crystal	space group	method	result
MoPt<sub>3</sub>Rh<sub>4</sub>	I4/mmm	r2SCAN	mean imaginary part of the interband dielectric function from 800 to 2500 nm 106
Sc3AuN	C2/c	r2SCAN	average QTAIM atomic volume of Sc 11.0 Å³; average QTAIM atomic volume of Au 36.7 Å³; average QTAIM atomic volume of N 14.4 Å³
CdLaTl	P6<sub>3</sub>/mmc	r2SCAN	average Bader charge of La 1.38 e; average Bader charge of Cd -0.36 e; average Bader charge of Tl -1.01 e
PtSn4-type IrSn<sub>4</sub>	-	r2SCAN	bulk modulus 83 GPa
Co<sub>2</sub>In<sub>3</sub>La<sub>3</sub>	P-62m	r2SCAN	V<sub>zz</sub> at the La nucleus 2.09 ×10²¹ V/m²; asymmetry parameter of the electric field gradient at La 0.58; magnitude of the La quadrupole coupling constant 10.4 MHz; highest ν<sub>NQR</sub>(La) 2.15 MHz; V<sub>zz</sub> at the Co nucleus -2.07 ×10²¹ V/m²; asymmetry parameter of the electric field gradient at Co 0.66
FLa<sub>2</sub>O<sub>5</sub>Sb	P2<sub>1</sub>/c	r2SCAN	effective mass of electrons 1.20 m₀
F<sub>6</sub>GeW	R-3	r2SCAN+U	W–F nearest-neighbor distance 1.98 Å; Ge–F nearest-neighbor distance 2.24 Å
Au<sub>4</sub>Cu<sub>3</sub>Mg<sub>2</sub>	C2/m	r2SCAN	DOS at E<sub>F</sub> with SOC 0.25 per eV per atom
Au<sub>2</sub>Pd<sub>6</sub>Ti	Fmmm	r2SCAN	average Bader charge of Ti 1.65 e; average Bader charge of Pd -0.16 e; average Bader charge of Au -0.35 e
AsNi<sub>4</sub>	I4/m	r2SCAN	Ni 3d partial density of states at the Fermi level per eV per Ni atom 0.97; As 4s partial density of states at the Fermi level per eV per As atom 0.11; As 4p partial density of states at the Fermi level per eV per As atom 0.27
CaCuLaSn	F-43m	r2SCAN	calculated band-gap energy 0.00 eV
Ru2ZnGe	Fm-3m	r2SCAN	germanium 4p occupation number per atom 2.8; mean energy of the filled germanium 4p states measured from the Fermi level -4.41 eV
BrInO<sub>3</sub>Te	P2<sub>1</sub>/c	r2SCAN+rVV10	hole effective mass along the b axis 2.1 m₀; hole mass 12° off the ab-plane normal 2.9 m₀; hole effective mass at 12 degrees from the crystallographic a direction 20 m₀
TlCuTc2O8	C2/m	r2SCAN	electron effective mass m<sub>n</sub>* (density of states) 1.5 m₀; N<sub>C</sub> (300 K) 4.7e+19 cm⁻³; CB1–CB2 separation 0.27 eV; effective mass of holes 2.6 m₀; m<sub>dh</sub>* 2.6 m₀; N<sub>V</sub> (300 K) 1.1e+20 cm⁻³
CsCrF3	I4/mcm	r2SCAN+U	maximum local spin magnetic moment μ<sub>spin</sub> within a sphere 3.07 μ_B; ΔE (lowest non-altermagnetic order minus lowest altermagnetic order) -20 meV per magnetic atom
I<sub>6</sub>InLu	C2	r2SCAN+rVV10	electron effective mass at 8° from the normal to the bc plane 1.0 m₀; effective electron mass in the b direction 1.8 m₀; m<sub>e</sub>* (8° from [001]) 2.3 m₀
B<sub>2</sub>BaO<sub>5</sub>Zn	C2	r2SCAN	elastic modulus c<sub>44</sub> 13.6 GPa; elastic modulus c<sub>55</sub> 28.7 GPa; elastic modulus c<sub>66</sub> 33.1 GPa; elastic modulus c<sub>15</sub> -23.4 GPa; elastic modulus c<sub>25</sub> 1.5 GPa; elastic modulus c<sub>35</sub> 1.0 GPa
Br<sub>6</sub>Cu<sub>2</sub>Sb	C2/m	r2SCAN+U+rVV10	V<sub>zz</sub> at the Cu nucleus 6.75 ×10²¹ V/m²; asymmetry parameter of the electric field gradient at Cu 0.12; magnitude of the Cu quadrupole coupling constant 35.9 MHz; highest ν<sub>NQR</sub>(Cu) 18.0 MHz; V<sub>zz</sub> at the Sb nucleus -7.40 ×10²¹ V/m²; asymmetry parameter of the electric field gradient at Sb 0.29
ClH<sub>2</sub>O<sub>2</sub>Pu	P2<sub>1</sub>/m	r2SCAN	E above hull 0.0 meV per atom; cohesive energy 4.62 eV/atom; density 6.86 g/cm³; formation energy with SOC -2.119 eV/atom
Au<sub>5</sub>CaMg<sub>4</sub>	P4/mmm	r2SCAN	Mg–Au nearest-neighbor distance 2.82 Å; Ca–Au nearest-neighbor distance 3.12 Å
AsIrY<sub>2</sub>	Amm2	r2SCAN	volume 21.9 Å3/atom
Ag<sub>5</sub>F<sub>8</sub>Pd	I-4	r2SCAN	Pd–F nearest-neighbor distance 1.99 Å; Ag–F nearest-neighbor distance 2.20 Å
FeZnZr	Imma	r2SCAN	μ<sub>0M</sub> 0.34 T; degree of spin polarisation at the Fermi energy -18 %
Li<sub>2</sub>MgO<sub>6</sub>Rh<sub>2</sub>	C2/m	HSE06	calculated band-gap energy 0.85 eV